{"formula": "InGa6P2Sb5", "sg": "R3m", "xc": "GGA-PBEsol", "energy of formation [eV/atom]": -0.11}